Simulation summary

Formula; Space group; System; Functional; Remark; Result
La2Mn3Ir3Ge4; P2/m; -0.75% biaxial strain in the (001) plane; GGA-PBEsol; -; "D(E) averaged from about 0.4 eV below to about 0.4 eV above E_F 0.635 states/eV per atom; spin polarisation near the Fermi level -45.89 %; largest local magnetic moment (spin contribution) 2.436 μ_B; average in-plane stress (tensile positive) -2.115 GPa"
NaLiTaO2; No. 8; -; GGA-PBEsol; -; D(E) averaged from about 0.4 eV below to about 0.4 eV above E_F 0.277 states/eV per atom
simple cubic Bi; Pm-3m; started as P21/m; LDA; -; D(E) averaged from about 0.4 eV below to about 0.4 eV above E_F 0.640 states/eV per atom
TaFe6Si6; P6/mmm; -; r²SCAN; not the ground state; "D(E) averaged from about 0.4 eV below to about 0.4 eV above E_F 0.495 states/eV per atom; spin polarisation near the Fermi level -23.52 %; largest local magnetic moment (spin contribution) 2.208 μ_B"
HfTa5N6; P-6m2; -; PW91; -; D(E) averaged from about 0.4 eV below to about 0.4 eV above E_F 0.210 states/eV per atom
ScB2N3; No. 194; -; rev-vdW-DF2; -; D(E) averaged from about 0.4 eV below to about 0.4 eV above E_F 0.226 states/eV per atom
MgHgTe2; R-3m; -; LDA; -; D(E) averaged from about 0.4 eV below to about 0.4 eV above E_F 0.473 states/eV per atom
HfW2TiO8; No. 35; (001) biaxial strain, ε = -1.5%; r²SCAN; -; D(E) averaged from about 0.4 eV below to about 0.4 eV above E_F 0.454 states/eV per atom
Si2CGe; No. 6; -; r²SCAN; -; D(E) averaged from about 0.4 eV below to about 0.4 eV above E_F 0.105 states/eV per atom
HfTa4NbC6; No. 156; uniaxially strained by +1.2% along [11-20]; GGA-PBEsol; -; "D(E) averaged from about 0.4 eV below to about 0.4 eV above E_F 0.304 states/eV per atom; strain energy 2.432 meV/atom; applied uniaxial stress (σ > 0 for tension) 5.841 GPa"
ZrPtS2Se2; No. 164; strained +4.5% in shear between [1-100] and [11-20]; optB88-vdW; -; D(E) averaged from about 0.4 eV below to about 0.4 eV above E_F 0.154 states/eV per atom
WHf2SiO8; No. 156; at a pressure of 8 GPa; GGA-PBEsol; -; D(E) averaged from about 0.4 eV below to about 0.4 eV above E_F 0.348 states/eV per atom
ordered NbAs0.5P0.5; No. 8; uniaxially strained by +1.6% along [100]; GGA-PBE; -; "D(E) averaged from about 0.4 eV below to about 0.4 eV above E_F 0.300 states/eV per atom; strain energy 2.210 meV/atom; applied uniaxial stress (σ > 0 for tension) 2.851 GPa"
BaMoP2O8; No. 164; -; GGA-PBEsol; -; "D(E) averaged from about 0.4 eV below to about 0.4 eV above E_F 0.220 states/eV per atom; spin polarisation near the Fermi level 93.55 %; isotropic shear modulus μ (Hill approximation) 41.62 GPa; Young's modulus (Voigt–Reuss–Hill average) 105.5 GPa; elastic stiffness c11 171.5 GPa; elastic stiffness c12 76.55 GPa"
Ti4Mo4C5; No. 8; (010) in-plane biaxial strain of +2%, no out-of-plane cell relaxation; r²SCAN; -; "D(E) averaged from about 0.4 eV below to about 0.4 eV above E_F 0.512 states/eV per atom; strain energy 15.64 meV/atom; average in-plane stress (tensile positive) 9.939 GPa"
Fe3P2O10; No. 12; uniaxially strained by -1% along [100]; BLYP; -; "D(E) averaged from about 0.4 eV below to about 0.4 eV above E_F 0.316 states/eV per atom; spin polarisation near the Fermi level -31.35 %; largest local magnetic moment (spin contribution) 3.780 μ_B"
TiW5N6; No. 162; -; GGA-PBE; -; D(E) averaged from about 0.4 eV below to about 0.4 eV above E_F 0.439 states/eV per atom
Mn3OF5; No. 2; (001) biaxial strain, ε = +4.5%; GGA-PBEsol; not the ground state; "D(E) averaged from about 0.4 eV below to about 0.4 eV above E_F 0.187 states/eV per atom; spin polarisation near the Fermi level 99.96 %; largest local magnetic moment (spin contribution) 4.071 μ_B; strain energy 22.21 meV/atom; average in-plane stress (tensile positive) 5.861 GPa"
La5Bi3; No. 193; -; r²SCAN; doubtful; D(E) averaged from about 0.4 eV below to about 0.4 eV above E_F 0.960 states/eV per atom
NbW3Se8; No. 187; -; GFN1-xTB (tight binding); -; "D(E) averaged from about 0.4 eV below to about 0.4 eV above E_F 0.320 states/eV per atom; isotropic shear modulus μ (Hill approximation) 29.11 GPa; Young's modulus (Voigt–Reuss–Hill average) 74.04 GPa; elastic stiffness c11 153.6 GPa; elastic stiffness c12 27.72 GPa; elastic stiffness c13 14.02 GPa"
HfGe2WO8; No. 35; -; GGA-PBEsol; -; D(E) averaged from about 0.4 eV below to about 0.4 eV above E_F 0.232 states/eV per atom
HfV3O8; No. 12; fixed HfNb3O8 cell; GGA-PBEsol; -; "D(E) averaged from about 0.4 eV below to about 0.4 eV above E_F 0.584 states/eV per atom; spin polarisation near the Fermi level 95.48 %; largest local magnetic moment (spin contribution) 1.157 μ_B"
Ag6TeSe5; P3m1; +1.5% uniaxial strain along [0001], other dimensions held; GGA-PBEsol; -; "D(E) averaged from about 0.4 eV below to about 0.4 eV above E_F 0.337 states/eV per atom; strain energy 1.455 meV/atom; applied uniaxial stress (σ > 0 for tension) 1.322 GPa"
ordered Hf0.25Zr0.75Se2; No. 166; -; GGA-PBE; -; D(E) averaged from about 0.4 eV below to about 0.4 eV above E_F 0.436 states/eV per atom
TaVN2; No. 174; -; LDA; -; D(E) averaged from about 0.4 eV below to about 0.4 eV above E_F 0.221 states/eV per atom
NbW3O8; No. 65; uniaxially strained by +1.5% along [001]; vdW-DF-cx; doubtful: the cells may differ in a second way, such as a distortion that only some of them made, so their differences needn't come from the stated change; D(E) averaged from about 0.4 eV below to about 0.4 eV above E_F 0.383 states/eV per atom
Nb4CN3; No. 42; -; GGA-PBEsol; -; D(E) averaged from about 0.4 eV below to about 0.4 eV above E_F 0.348 states/eV per atom
Hf4AuCuAl6; No. 12; -; GGA-PBE; -; D(E) averaged from about 0.4 eV below to about 0.4 eV above E_F 0.642 states/eV per atom
Fe3Ir4Ni2Si3; No. 164; -; r²SCAN; doubtful: the average over energy may be far from the value at the Fermi level itself, and can even change the other way; D(E) averaged from about 0.4 eV below to about 0.4 eV above E_F 0.446 states/eV per atom
Al2NP; No. 156; -; r²SCAN; -; D(E) averaged from about 0.4 eV below to about 0.4 eV above E_F 0.120 states/eV per atom
SnHf3Ge4; No. 156; -; LDA; -; D(E) averaged from about 0.4 eV below to about 0.4 eV above E_F 0.563 states/eV per atom
Nb3WO8; Cmmm; -; rSCAN; -; D(E) averaged from about 0.4 eV below to about 0.4 eV above E_F 0.410 states/eV per atom